{"compound": "Co4NiPt3", "space_group": "Immm", "method": "DFT (r2SCAN)", "magnetic moment per atom [Bohr magnetons per atom]": 1.21}
{"compound": "Ce6C2NCl3", "space_group": "C2/m", "method": "DFT (r2SCAN)", "magnetic moment per atom [Bohr magnetons per atom]": 0.00}
{"compound": "Ta5Nb4Fe", "space_group": "No. 123", "method": "DFT (r2SCAN)", "magnetic moment per atom [Bohr magnetons per atom]": 0.00}
{"compound": "YFe6Si6", "space_group": "No. 191", "method": "DFT (r2SCAN)", "magnetic moment per atom [Bohr magnetons per atom]": 0.00}